Task: estimate the r2SCAN+rVV10 with HSE06 band edges result for single-layer GaSe in contact with W (110) (remark: the sheet didn't stay whole; this method failed a lab check: a barrier's change between two contacts, against spectra).
Answer: n-type Schottky barrier height 1.325 eV and p-type Schottky barrier height 1.663 eV

Q: What does r2SCAN+rVV10 with HSE06 band edges give for a Hf3Ge (110) contact to NdAlO3 (10-14) (remark: this method failed a lab check: a barrier's change between two metals on one substrate; 4f levels left out)?
A: The n-type Schottky barrier height is 1.26 eV and the p-type Schottky barrier height is 4.41 eV.